Calculated properties

| formula | space group | method | ε_2^inter(3 eV) | ε_2^inter(5 eV) |
|---|---|---|---|---|
| Zn₁₆Al₁₃ | #217 | DFT-r2SCAN | 6.8 | 1.2 |